Relaxed structures from a DFT study of these cases:
- the reaction Zr(THF)* + THF(g) → Zr(THF)2* at a top Zr atom (originally bonded to 6 F; already out on the surface, 6.4 Å from its lattice site) on fluorinated monoclinic ZrO2(-111), with 18.0 F per nm²
- the reaction Zr(THF)2* + 4 F* → Zr vacancy + ZrF4(THF)2(g) at a top Zr atom (originally bonded to 6 F; already out on the surface, 6.4 Å from its lattice site) on fluorinated monoclinic ZrO2(-111), with 18.0 F per nm²
- the reaction Zr* + 4 F* → Zr vacancy + ZrF4(g) at a top Zr atom (originally bonded to 6 F; already out on the surface, 6.4 Å from its lattice site) on fluorinated monoclinic ZrO2(-111), with 18.0 F per nm²
- the reaction Zr* + 4 F* + 2 THF(g) → Zr vacancy + ZrF4(THF)2(g) at a top Zr atom (originally bonded to 6 F; already out on the surface, 6.4 Å from its lattice site) on fluorinated monoclinic ZrO2(-111), with 18.0 F per nm²
- a top Zr atom (originally bonded to 6 F; already out on the surface, 6.4 Å from its lattice site) carrying 1 THF on fluorinated monoclinic ZrO2(-111), with 18.0 F per nm²
- a top Zr atom (originally bonded to 6 F; already out on the surface, 6.4 Å from its lattice site) carrying 2 THF on fluorinated monoclinic ZrO2(-111), with 18.0 F per nm²

They can include metastable forms and reference structures, such as a clean host or a free molecule. Learned potentials proposed many of the starting structures, and made any amorphous part.

A slab (C8F48H16O50Zr36), relaxed in r2SCAN+rVV10 with the first 48 atoms held:
158
Lattice="11.9703 0 0 -4.9808 11.1149 0 0 0 30" pbc="T T F"
F 9.416 1.998 6.005
F 3.769 5.708 6.004
F -1.879 9.416 6
F 6.556 1.361 6.582
F 0.907 5.067 6.582
F 7.224 8.771 6.582
F 2.499 2.951 6.812
F 8.819 6.657 6.812
F 3.168 10.36 6.813
F -0.054 2.424 6.918
F 6.268 6.127 6.92
F 0.618 9.832 6.919
F 1.662 0.015 7.116
F 7.983 3.722 7.116
F 2.332 7.427 7.116
F 10.669 0.321 7.457
F 5.018 4.027 7.457
F -0.633 7.733 7.457
Zr 9.733 2.516 7.792
Zr 4.082 6.221 7.793
Zr -1.568 9.925 7.79
O 4.276 0.652 7.855
O -1.375 4.358 7.854
O 4.945 8.062 7.856
Zr 6.382 0.217 8.083
Zr 0.73 3.923 8.081
Zr 7.05 7.628 8.082
Zr 3.832 2.529 8.253
Zr -1.818 6.235 8.253
Zr 4.502 9.94 8.254
F 8.421 0.907 8.529
F 2.77 4.612 8.528
F -2.88 8.319 8.529
Zr 0.496 0.382 8.725
Zr 6.815 4.087 8.724
Zr 1.165 7.793 8.724
F 1.828 2.098 8.913
F 8.149 5.802 8.914
F 2.499 9.507 8.915
O 5.924 2.207 8.965
O 0.273 5.912 8.964
O 6.593 9.617 8.966
O -0.662 2.122 9.224
O 5.658 5.827 9.225
O 0.008 9.533 9.225
O 8.57 3.279 9.473
O 2.92 6.984 9.473
O -2.73 10.69 9.473
O 3.832 2.973 10.208
O -1.804 6.615 10.205
O 4.529 10.384 10.186
O 6.614 0.246 10.507
O 0.985 3.922 10.532
O 7.348 7.661 10.508
O 0.236 0.274 10.811
O 6.541 4.014 10.84
O 0.89 7.704 10.842
Zr -0.067 5.699 11.133
Zr 6.229 9.426 11.133
Zr 5.492 2.051 11.154
O 4.922 7.877 11.243
O 4.215 0.466 11.348
Zr -0.319 2.29 11.338
Zr 6.039 6.082 11.325
Zr 0.378 9.782 11.363
O 9.653 1.745 11.517
Zr 8.593 3.577 11.543
O -1.356 4.109 11.511
Zr 2.962 7.249 11.528
O 4.091 5.449 11.569
O -1.58 9.158 11.59
Zr -2.709 10.958 11.556
Zr 8.399 0.161 11.681
Zr -2.866 7.572 11.74
Zr 2.788 3.878 11.808
O 8.112 5.642 12.028
O 2.447 9.34 12.023
O 1.757 1.95 12.075
O 7.258 1.986 12.336
O 1.703 5.674 12.349
O -3.991 9.384 12.396
O -1.147 6.628 12.642
O 4.475 2.94 12.744
O 5.168 10.333 12.659
O -0.401 1.456 13.353
O 6.105 6.453 13.384
O 0.521 10.21 13.434
O 3.379 7.554 13.584
O 8.623 3.744 13.657
O -2.441 11.086 13.747
O 8.15 0.122 13.828
O -3.184 7.368 13.888
O 2.331 3.684 13.962
F 0.879 7.584 13.964
Zr 2.284 9.271 14.142
Zr 1.417 1.756 14.189
Zr 7.792 5.543 14.171
F 0.031 5.045 14.295
F 6.324 3.885 14.378
Zr 10.345 0.084 14.471
Zr 7.677 2.095 14.471
Zr -1.127 6.871 14.612
F 6.4 8.859 14.582
F 5.597 1.477 14.653
Zr -3.426 9.3 14.733
Zr 4.314 3.43 14.809
Zr 1.947 5.761 14.788
O 4.032 5.407 14.891
O -1.366 8.838 14.889
Zr 4.941 7.25 15.035
O 9.572 1.775 15.175
F 4.14 9.409 15.19
Zr -0.631 10.779 15.182
F -4.617 11.047 15.186
F 3.238 1.717 15.415
F -2.471 5.586 15.505
F 0.561 2.471 15.759
F 6.669 6.091 15.772
F 1.13 9.631 15.786
F 2.692 7.435 15.851
F 0.244 6.616 16.105
F -2.465 10.543 16.204
F 7.477 0.799 16.275
F 7.94 3.195 16.304
F 2.021 4.706 16.4
F 8.221 8.335 16.359
F 4.977 3.303 16.604
F 5.262 11.108 16.707
F 4.809 0.249 16.949
F 5.069 7.63 16.909
H -0.348 4.085 17.123
Zr 9.069 1.651 17.287
H 3.372 9.485 17.439
H 0.46 0.776 17.613
H 1.917 2.657 17.825
O -0.934 2.283 17.968
C -0.627 3.721 18.11
C 0.217 1.473 18.41
H -1.537 4.198 18.473
C 3.661 9.733 18.457
H 0.941 9.795 18.494
H 4.722 9.546 18.589
O 8.425 0.069 18.655
H 6.521 0.955 18.683
C 1.309 2.481 18.71
F 8.527 2.717 18.795
H 1.133 4.649 18.937
C 0.535 3.75 19.076
H 2.527 8.061 19.188
C 7.104 0.275 19.303
H -0.116 0.931 19.298
C 1.519 10.003 19.395
H 1.955 2.135 19.515
C 2.744 9.092 19.465
H 0.177 3.709 20.107
H 7.316 0.731 20.269
H 0.862 9.914 20.26
H 3.191 9.105 20.462

A slab (C8F48H16O50Zr36), relaxed in r2SCAN+rVV10 with the first 48 atoms held:
158
Lattice="11.9703 0 0 -4.9808 11.1149 0 0 0 30" pbc="T T F"
F 9.416 1.998 6.005
F 3.769 5.708 6.004
F -1.879 9.416 6
F 6.556 1.361 6.582
F 0.907 5.067 6.582
F 7.224 8.771 6.582
F 2.499 2.951 6.812
F 8.819 6.657 6.812
F 3.168 10.36 6.813
F -0.054 2.424 6.918
F 6.268 6.127 6.92
F 0.618 9.832 6.919
F 1.662 0.015 7.116
F 7.983 3.722 7.116
F 2.332 7.427 7.116
F 10.669 0.321 7.457
F 5.018 4.027 7.457
F -0.633 7.733 7.457
Zr 9.733 2.516 7.792
Zr 4.082 6.221 7.793
Zr -1.568 9.925 7.79
O 4.276 0.652 7.855
O -1.375 4.358 7.854
O 4.945 8.062 7.856
Zr 6.382 0.217 8.083
Zr 0.73 3.923 8.081
Zr 7.05 7.628 8.082
Zr 3.832 2.529 8.253
Zr -1.818 6.235 8.253
Zr 4.502 9.94 8.254
F 8.421 0.907 8.529
F 2.77 4.612 8.528
F -2.88 8.319 8.529
Zr 0.496 0.382 8.725
Zr 6.815 4.087 8.724
Zr 1.165 7.793 8.724
F 1.828 2.098 8.913
F 8.149 5.802 8.914
F 2.499 9.507 8.915
O 5.924 2.207 8.965
O 0.273 5.912 8.964
O 6.593 9.617 8.966
O -0.662 2.122 9.224
O 5.658 5.827 9.225
O 0.008 9.533 9.225
O 8.57 3.279 9.473
O 2.92 6.984 9.473
O -2.73 10.69 9.473
O 3.828 2.969 10.215
O -1.8 6.613 10.206
O 4.529 10.392 10.178
O 6.607 0.252 10.502
O 0.988 3.921 10.54
O 7.35 7.664 10.498
O 0.241 0.273 10.799
O 6.536 4.009 10.844
O 0.888 7.698 10.845
Zr -0.066 5.697 11.137
Zr 6.234 9.419 11.107
Zr 5.497 2.058 11.166
O 4.924 7.873 11.221
Zr -0.329 2.287 11.326
Zr 6.034 6.081 11.323
O 4.217 0.473 11.368
Zr 0.375 9.782 11.367
O 9.648 1.743 11.52
O -1.358 4.106 11.521
Zr 2.962 7.256 11.535
Zr 8.582 3.573 11.565
O 4.081 5.455 11.557
O -1.584 9.162 11.593
Zr -2.707 10.958 11.55
Zr 8.379 0.165 11.676
Zr -2.871 7.567 11.733
Zr 2.79 3.884 11.814
O 8.101 5.657 12.015
O 2.432 9.348 12.014
O 1.77 1.944 12.09
O 7.247 1.974 12.362
O 1.706 5.673 12.375
O -3.996 9.391 12.395
O -1.15 6.632 12.642
O 5.145 10.288 12.624
O 4.477 2.983 12.761
O -0.356 1.363 13.286
O 6.074 6.419 13.391
O 0.513 10.191 13.443
O 8.58 3.782 13.646
O 3.425 7.621 13.57
O 8.154 0.093 13.824
O -2.44 11.111 13.754
O -3.197 7.374 13.877
O 2.275 3.644 13.973
F 0.89 7.567 13.968
Zr 1.382 1.731 14.166
Zr 7.769 5.547 14.175
Zr 2.279 9.278 14.153
F -0.012 5.008 14.284
Zr 5.334 11.093 14.419
F 6.337 3.837 14.546
F 5.493 1.465 14.616
Zr 7.684 2.074 14.561
Zr -1.131 6.87 14.607
F 6.356 8.873 14.56
Zr -3.425 9.296 14.711
Zr 4.275 3.402 14.832
Zr 1.902 5.711 14.813
O 9.696 1.814 14.89
O 3.992 5.38 14.868
O -1.375 8.834 14.887
Zr 4.909 7.232 15.057
Zr -0.624 10.775 15.205
F -4.606 11.038 15.154
F 4.111 9.437 15.278
F 3.127 1.745 15.489
F -2.489 5.629 15.498
F 0.16 2.426 15.752
F 6.649 6.1 15.788
F 2.699 7.375 15.835
F 1.12 9.634 15.801
F 0.264 6.576 16.083
F 7.452 0.98 16.182
F -2.461 10.527 16.209
F 8.372 3.306 16.273
F 8.157 8.373 16.345
F 1.992 4.577 16.376
F 10.36 0.228 16.631
F 4.917 3.298 16.646
Zr 10.206 2.332 16.826
F 5.056 7.645 16.916
F 4.791 0.269 16.969
F -1.326 4.057 17.516
H -4.378 11.059 17.566
H 2.631 1.798 17.921
H 3.422 10.961 17.919
H 0.912 3.503 18.008
H 6.233 2.073 18.145
O -0.153 1.737 18.317
C 0.367 0.375 18.535
O 8.919 1.767 18.499
H 8.053 3.651 18.522
C 8.447 0.406 18.846
C 0.864 2.715 18.751
C 2.134 1.907 18.886
H 6.565 10.908 19.004
C 6.689 2.036 19.133
C 8.018 2.746 19.124
H 1.382 10.996 19.109
H -2.664 10.858 19.202
C 1.613 0.557 19.374
C 7.081 0.601 19.497
H 4.212 11.09 19.514
H 2.836 2.375 19.575
H 0.522 3.121 19.706
H 6.001 2.479 19.853
H 8.407 2.941 20.127
H 1.367 0.598 20.439
H 7.154 0.482 20.58

A slab (C8F48H16O50Zr36), relaxed in r2SCAN+rVV10 with the first 48 atoms held:
158
Lattice="11.9703 0 0 -4.9808 11.1149 0 0 0 30" pbc="T T F"
F 9.416 1.998 6.005
F 3.769 5.708 6.004
F -1.879 9.416 6
F 6.556 1.361 6.582
F 0.907 5.067 6.582
F 7.224 8.771 6.582
F 2.499 2.951 6.812
F 8.819 6.657 6.812
F 3.168 10.36 6.813
F -0.054 2.424 6.918
F 6.268 6.127 6.92
F 0.618 9.832 6.919
F 1.662 0.015 7.116
F 7.983 3.722 7.116
F 2.332 7.427 7.116
F 10.669 0.321 7.457
F 5.018 4.027 7.457
F -0.633 7.733 7.457
Zr 9.733 2.516 7.792
Zr 4.082 6.221 7.793
Zr -1.568 9.925 7.79
O 4.276 0.652 7.855
O -1.375 4.358 7.854
O 4.945 8.062 7.856
Zr 6.382 0.217 8.083
Zr 0.73 3.923 8.081
Zr 7.05 7.628 8.082
Zr 3.832 2.529 8.253
Zr -1.818 6.235 8.253
Zr 4.502 9.94 8.254
F 8.421 0.907 8.529
F 2.77 4.612 8.528
F -2.88 8.319 8.529
Zr 0.496 0.382 8.725
Zr 6.815 4.087 8.724
Zr 1.165 7.793 8.724
F 1.828 2.098 8.913
F 8.149 5.802 8.914
F 2.499 9.507 8.915
O 5.924 2.207 8.965
O 0.273 5.912 8.964
O 6.593 9.617 8.966
O -0.662 2.122 9.224
O 5.658 5.827 9.225
O 0.008 9.533 9.225
O 8.57 3.279 9.473
O 2.92 6.984 9.473
O -2.73 10.69 9.473
O 3.827 2.97 10.216
O -1.799 6.613 10.205
O 4.529 10.392 10.179
O 6.606 0.252 10.501
O 0.989 3.92 10.541
O 7.35 7.666 10.496
O 0.241 0.275 10.8
O 6.535 4.009 10.844
O 0.889 7.698 10.845
Zr -0.063 5.696 11.136
Zr 6.232 9.42 11.109
Zr 5.494 2.057 11.165
O 4.925 7.873 11.219
Zr -0.329 2.287 11.328
Zr 6.034 6.081 11.322
O 4.218 0.472 11.368
Zr 0.377 9.781 11.367
O 9.648 1.743 11.521
O -1.357 4.106 11.519
Zr 2.963 7.255 11.537
Zr 8.583 3.575 11.56
O 4.081 5.454 11.558
O -1.584 9.162 11.593
Zr -2.707 10.959 11.551
Zr 8.379 0.165 11.676
Zr -2.87 7.568 11.728
Zr 2.789 3.885 11.819
O 8.101 5.659 12.01
O 2.433 9.348 12.014
O 1.77 1.945 12.094
O 7.245 1.972 12.358
O 1.706 5.671 12.376
O -3.995 9.393 12.395
O -1.146 6.631 12.639
O 5.147 10.294 12.628
O 4.472 2.978 12.766
O -0.355 1.368 13.29
O 6.072 6.414 13.391
O 0.514 10.184 13.443
O 8.575 3.783 13.635
O 3.44 7.633 13.569
O 8.15 0.094 13.827
O -2.438 11.112 13.755
O -3.196 7.374 13.866
O 2.272 3.642 13.985
F 0.898 7.558 13.973
Zr 1.383 1.728 14.171
Zr 7.768 5.547 14.172
Zr 2.283 9.276 14.156
F -0.016 5.001 14.29
Zr 5.329 11.103 14.423
Zr 7.675 2.076 14.548
F 6.33 3.837 14.526
F 5.496 1.458 14.616
Zr -1.129 6.871 14.602
F 6.354 8.863 14.559
Zr -3.427 9.29 14.705
Zr 4.277 3.396 14.836
Zr 1.892 5.695 14.839
O 9.69 1.829 14.874
O 3.984 5.374 14.881
O -1.374 8.832 14.881
Zr 4.908 7.229 15.055
F -4.61 11.026 15.146
Zr -0.625 10.77 15.203
F 4.113 9.448 15.289
F 3.129 1.744 15.499
F -2.495 5.643 15.491
F 0.165 2.402 15.772
F 6.644 6.089 15.786
F 2.699 7.374 15.833
F 1.124 9.636 15.802
F 0.26 6.574 16.088
F 7.474 1.009 16.196
F 8.368 3.36 16.225
F -2.465 10.519 16.204
F 8.163 8.356 16.335
F 1.975 4.567 16.406
F 10.38 0.277 16.635
F 4.95 3.284 16.643
Zr 10.178 2.387 16.799
F 5.053 7.638 16.915
F 4.791 0.268 16.965
F -1.327 4.136 17.398
H 0.544 0.175 17.468
H 2.508 1.478 18.004
H 7.004 2.807 17.979
H 3.771 10.939 18.136
H 0.852 3.634 18.295
C 0.571 0.645 18.442
O -0.252 1.869 18.392
O 8.821 1.886 18.445
H 6.482 0.322 18.703
C 7.673 2.738 18.834
C 1.941 1.119 18.866
C 8.605 0.517 18.959
C 0.48 2.961 19.067
H 8.082 3.717 19.078
H -4.872 11.096 19.177
H 2.516 0.319 19.331
C 7.193 0.536 19.503
H 9.361 0.36 19.731
H -0.238 3.483 19.697
C 1.604 2.271 19.808
C 7.036 1.981 19.973
H 2.44 2.952 19.968
H 5.995 2.276 20.098
H 2.085 10.92 20.301
H 1.265 1.895 20.776
H 7.57 2.152 20.912

A slab (C8F48H16O50Zr36), relaxed in r2SCAN+rVV10 with the first 48 atoms held:
158
Lattice="11.9703 0 0 -4.9808 11.1149 0 0 0 30" pbc="T T F"
F 9.416 1.998 6.005
F 3.769 5.708 6.004
F -1.879 9.416 6
F 6.556 1.361 6.582
F 0.907 5.067 6.582
F 7.224 8.771 6.582
F 2.499 2.951 6.812
F 8.819 6.657 6.812
F 3.168 10.36 6.813
F -0.054 2.424 6.918
F 6.268 6.127 6.92
F 0.618 9.832 6.919
F 1.662 0.015 7.116
F 7.983 3.722 7.116
F 2.332 7.427 7.116
F 10.669 0.321 7.457
F 5.018 4.027 7.457
F -0.633 7.733 7.457
Zr 9.733 2.516 7.792
Zr 4.082 6.221 7.793
Zr -1.568 9.925 7.79
O 4.276 0.652 7.855
O -1.375 4.358 7.854
O 4.945 8.062 7.856
Zr 6.382 0.217 8.083
Zr 0.73 3.923 8.081
Zr 7.05 7.628 8.082
Zr 3.832 2.529 8.253
Zr -1.818 6.235 8.253
Zr 4.502 9.94 8.254
F 8.421 0.907 8.529
F 2.77 4.612 8.528
F -2.88 8.319 8.529
Zr 0.496 0.382 8.725
Zr 6.815 4.087 8.724
Zr 1.165 7.793 8.724
F 1.828 2.098 8.913
F 8.149 5.802 8.914
F 2.499 9.507 8.915
O 5.924 2.207 8.965
O 0.273 5.912 8.964
O 6.593 9.617 8.966
O -0.662 2.122 9.224
O 5.658 5.827 9.225
O 0.008 9.533 9.225
O 8.57 3.279 9.473
O 2.92 6.984 9.473
O -2.73 10.69 9.473
O 3.83 2.973 10.215
O -1.798 6.617 10.204
O 4.529 10.395 10.179
O 6.609 0.252 10.501
O 0.991 3.92 10.537
O 7.35 7.663 10.497
O 0.237 0.275 10.802
O 6.537 4.01 10.842
O 0.892 7.702 10.846
Zr -0.061 5.699 11.136
Zr 6.233 9.418 11.112
Zr 5.492 2.053 11.159
O 4.923 7.872 11.218
Zr -0.316 2.287 11.332
Zr 6.036 6.08 11.325
O 4.215 0.47 11.353
Zr 0.373 9.783 11.367
O 9.653 1.745 11.534
Zr 8.592 3.581 11.545
O -1.353 4.108 11.511
Zr 2.964 7.249 11.537
O 4.087 5.445 11.571
O -1.582 9.165 11.601
Zr -2.713 10.968 11.561
Zr 8.384 0.165 11.674
Zr -2.868 7.572 11.729
Zr 2.783 3.874 11.82
O 8.109 5.655 12.015
O 2.436 9.354 12.02
O 1.765 1.95 12.092
O 7.249 1.978 12.349
O 1.705 5.668 12.367
O -3.996 9.392 12.387
O -1.143 6.633 12.64
O 5.142 10.298 12.63
O 4.468 2.936 12.769
O -0.353 1.38 13.303
O 6.089 6.435 13.385
O 0.516 10.209 13.444
O 8.59 3.773 13.63
O 3.424 7.612 13.563
O 8.157 0.126 13.843
O -2.438 11.099 13.759
O -3.185 7.375 13.87
O 2.291 3.652 13.991
F 0.895 7.578 13.973
Zr 2.291 9.276 14.149
Zr 1.388 1.739 14.222
Zr 7.776 5.551 14.176
F 0.003 5.018 14.286
Zr 10.329 0.04 14.407
F 6.315 3.868 14.414
Zr 7.692 2.11 14.499
F 6.378 8.84 14.549
Zr -1.124 6.867 14.607
F 5.62 1.465 14.717
Zr -3.421 9.286 14.716
Zr 4.296 3.424 14.819
Zr 1.907 5.712 14.839
O 9.705 1.884 14.927
O 3.999 5.394 14.872
O -1.36 8.833 14.907
Zr 4.921 7.251 15.045
F -4.622 10.992 15.141
F 4.134 9.43 15.233
Zr -0.629 10.775 15.196
F 3.215 1.725 15.452
F -2.491 5.634 15.491
F 0.337 2.304 15.824
F 6.643 6.085 15.779
F 2.696 7.406 15.829
F 1.165 9.698 15.802
F 0.265 6.583 16.093
F 8.125 3.395 16.209
F -2.471 10.539 16.208
F 7.809 1.038 16.321
F 8.185 8.345 16.346
F 2.013 4.605 16.41
F 10.316 0.158 16.602
F 4.974 3.326 16.626
F 5.06 7.647 16.909
F 4.795 0.276 16.965
Zr 9.73 2.148 16.95
F -1.511 3.866 17.319
H 0.445 0.324 17.437
H 6.678 2.619 17.867
H 2.338 1.656 17.959
H 1.064 3.619 18.343
C 0.432 0.716 18.444
H 1.563 11.021 18.404
O 11.238 1.614 18.554
H 3.966 11.014 18.572
O 8.456 1.93 18.731
C 1.652 1.573 18.8
C 7.108 2.548 18.86
H -4.718 11.014 19.148
C 1.064 2.94 19.196
C 8.405 0.549 19.26
H 7.269 3.541 19.276
C 6.932 0.236 19.367
H 5.268 1.647 19.506
H -1.063 3.423 19.499
H 2.194 1.118 19.63
C -0.361 2.597 19.563
C 6.331 1.592 19.737
H 1.602 3.409 20.019
H 1.761 10.579 20.112
H 8.915 0.572 20.225
H -0.438 2.104 20.538
H 6.48 1.812 20.797

A slab (C8F48H16O50Zr36), relaxed in r2SCAN+rVV10 with the first 48 atoms held:
158
Lattice="11.9703 0 0 -4.9808 11.1149 0 0 0 30" pbc="T T F"
F 9.416 1.998 6.005
F 3.769 5.708 6.004
F -1.879 9.416 6
F 6.556 1.361 6.582
F 0.907 5.067 6.582
F 7.224 8.771 6.582
F 2.499 2.951 6.812
F 8.819 6.657 6.812
F 3.168 10.36 6.813
F -0.054 2.424 6.918
F 6.268 6.127 6.92
F 0.618 9.832 6.919
F 1.662 0.015 7.116
F 7.983 3.722 7.116
F 2.332 7.427 7.116
F 10.669 0.321 7.457
F 5.018 4.027 7.457
F -0.633 7.733 7.457
Zr 9.733 2.516 7.792
Zr 4.082 6.221 7.793
Zr -1.568 9.925 7.79
O 4.276 0.652 7.855
O -1.375 4.358 7.854
O 4.945 8.062 7.856
Zr 6.382 0.217 8.083
Zr 0.73 3.923 8.081
Zr 7.05 7.628 8.082
Zr 3.832 2.529 8.253
Zr -1.818 6.235 8.253
Zr 4.502 9.94 8.254
F 8.421 0.907 8.529
F 2.77 4.612 8.528
F -2.88 8.319 8.529
Zr 0.496 0.382 8.725
Zr 6.815 4.087 8.724
Zr 1.165 7.793 8.724
F 1.828 2.098 8.913
F 8.149 5.802 8.914
F 2.499 9.507 8.915
O 5.924 2.207 8.965
O 0.273 5.912 8.964
O 6.593 9.617 8.966
O -0.662 2.122 9.224
O 5.658 5.827 9.225
O 0.008 9.533 9.225
O 8.57 3.279 9.473
O 2.92 6.984 9.473
O -2.73 10.69 9.473
O 3.829 2.945 10.21
O -1.824 6.639 10.2
O 4.527 10.383 10.208
O 6.661 0.251 10.537
O 0.97 3.882 10.502
O 7.358 7.635 10.564
O 0.24 0.305 10.83
O 6.562 3.996 10.819
O 0.874 7.723 10.827
Zr 5.532 2.025 11.122
Zr -0.078 5.72 11.124
Zr 6.222 9.43 11.167
O 4.237 0.472 11.326
Zr -0.281 2.346 11.284
Zr 6.035 6.065 11.347
O 4.944 7.862 11.257
Zr 0.393 9.776 11.343
O -1.396 4.137 11.405
Zr 8.619 3.538 11.484
Zr 2.954 7.234 11.539
O 9.714 1.741 11.565
O 4.1 5.436 11.552
O -1.587 9.151 11.574
Zr -2.692 10.955 11.552
Zr 8.459 0.124 11.782
Zr 2.782 3.906 11.814
Zr -2.865 7.579 11.787
O 2.442 9.321 12.025
O 8.084 5.554 12.133
O 1.729 1.907 12.156
O 1.699 5.669 12.157
O 7.332 1.985 12.364
O -3.979 9.409 12.403
O 4.564 3.011 12.676
O -1.189 6.599 12.658
O 5.209 10.352 12.713
F -0.351 2.432 13.416
O 5.983 6.311 13.448
O 0.457 10.103 13.4
O 3.463 7.598 13.568
O 2.699 0.028 13.705
F 8.846 3.652 13.709
O 2.453 3.706 13.946
O -3.242 7.413 13.922
F 0.796 7.572 13.993
O 3.109 11.086 13.953
Zr 2.182 9.128 14.138
Zr 7.7 5.53 14.219
Zr 1.449 1.735 14.251
F 0.099 5.067 14.267
Zr 7.516 1.953 14.53
O 0.242 0.109 14.595
O 5.601 1.375 14.574
O 6.58 3.807 14.624
Zr -1.133 6.904 14.624
Zr 4.575 3.299 14.667
F 6.222 8.796 14.663
Zr -3.504 9.419 14.726
Zr 5.241 10.789 14.788
O -1.414 8.859 14.95
F 9.591 1.625 15.078
Zr 4.748 7.049 15.12
Zr -0.619 10.841 15.069
O 3.974 5.177 15.27
F 3.251 1.818 15.431
F 9.471 5.529 15.436
F 3.889 9.217 15.441
Zr 1.79 5.132 15.477
F 0.903 3.02 15.757
F 6.7 6.258 15.831
F 2.493 7.094 15.791
F 1.123 9.74 15.817
F -2.513 10.722 16.12
F 0.097 6.379 16.238
F 8.106 8.555 16.386
F 7.343 1.608 16.55
F 5.551 10.695 16.683
F 5.083 3.054 16.776
F 4.829 0.445 16.981
F 4.82 7.411 17.017
F 2.065 4.686 17.296
H 3.287 10.46 17.506
H 6.145 5.19 17.936
H 1.795 8.244 17.923
Zr 5.903 1.82 18.255
H 0.041 9.788 18.534
C 3.134 10.534 18.58
H 3.687 6 18.703
H 4.033 8.593 18.809
O 1.742 10.951 18.804
H 8.753 0.198 18.99
F 7.587 2.354 19.01
H 3.355 3.674 19.028
C 6.211 4.964 19.003
C 1.845 8.595 18.955
C 3.228 9.182 19.244
C 0.927 9.783 19.164
O 5.428 3.755 19.272
H 7.236 4.738 19.284
H 5.752 7.023 19.45
F 4.591 1.286 19.542
H 1.578 7.766 19.61
C 4.074 4.131 19.705
C 4.056 5.65 19.668
C 5.528 6.028 19.829
H 0.633 9.918 20.206
H 3.391 9.29 20.32
H 3.42 6.059 20.453
H 3.952 3.718 20.707
H 5.843 5.959 20.873
